Q: What does HSE give for Ca2AgCd [Fm-3m]?
A: The compression modulus is 33 GPa.

Task: estimate the HSE result for V2Ru3Zn [P4/mmm].
Answer: enthalpy of formation -0.49 eV per atom

Task: estimate the r²SCAN result for MgY2F8 [C2/m] (+1.5% uniaxial strain along [010]).
Answer: static relative permittivity 8.5

Task: estimate the r²SCAN result for CaLu2AlO [P4/mmm] (in the CaY2AlO lattice).
Answer: average nearest-neighbour interatomic distance 2.562 Å and average distance from the Lu site to its 2 nearest neighbors 2.375 Å

Task: estimate the r²SCAN+D3(BJ) result for ZrTi2Se6 [P-3m1] (-2.4% uniaxial strain parallel to [1-100]).
Answer: mean atomic volume 22.7 Å3/atom

Task: estimate the GGA-PBEsol result for IrPTe [Pmn21] (remark: doubtful).
Answer: static relative permittivity 23.5

Task: estimate the PET-OMat-S+D3(BJ) (machine-learned potential) result for ZrSn2S3Se3 [P3m1] ((0001) plane strained biaxially by +1%).
Answer: lowest ω_opt(Γ) (< 0 if imaginary) 20.25 1/cm

Q: What does HSE06+D3(BJ) give for ordered Mo0.5W0.5Se1.75S0.25 [Cm] (-1.5% uniaxial strain parallel to [001])?
A: The calculated bandgap is 1.39 eV.